Calculated properties

Within Boltzmann equation in r²SCAN, HgTe [F4̄3m] (temperature: 300) is found to have a r2SCAN BTE mode-averaged phonon linewidth normalized by frequency at 300 K of 8.20 %.

Within Boltzmann equation in r²SCAN+rVV10, HgIn₆Te₄ [P1̄] is found to have a r2SCAN BTE mode-averaged phonon linewidth normalized by frequency at 300 K of 17.34 %.

PbSnTeSe [R3m] was studied in Boltzmann equation in r²SCAN+rVV10, where its r2SCAN BTE mode-averaged phonon linewidth normalized by frequency at 300 K equals 10.14 %.

Cu₃GaTe₄ [I4̄2m] (temperature: 300) was studied in Boltzmann equation in r²SCAN+rVV10, where its r2SCAN BTE mode-averaged phonon linewidth normalized by frequency at 300 K equals 1.18 % and its relative coherence contribution to the lattice thermal conductivity at 300 K (BTE, r2SCAN) equals 0.91 %.

Within Boltzmann equation in r²SCAN, Ba₃V₄O₁₃ [C2/c] is found to have a r2SCAN BTE mode-averaged phonon linewidth normalized by frequency at 300 K of 11.53 %.

Within Boltzmann equation in r²SCAN, NaBiO2 [C2/c] is found to have a r2SCAN BTE mode-averaged phonon linewidth normalized by frequency at 300 K of 10.27 %.

BaMnTeO6 [P-31c] (temperature: 300) was studied in Boltzmann equation in r²SCAN, where its r2SCAN BTE mode-averaged phonon linewidth normalized by frequency at 300 K equals 0.91 % and its relative coherence contribution to the lattice thermal conductivity at 300 K (BTE, r2SCAN) equals 3.32 %.

hexagonal La(OH)3 [P63/m] was studied in Boltzmann equation in r²SCAN, where its r2SCAN BTE mode-averaged phonon linewidth normalized by frequency at 300 K equals 95.30 %.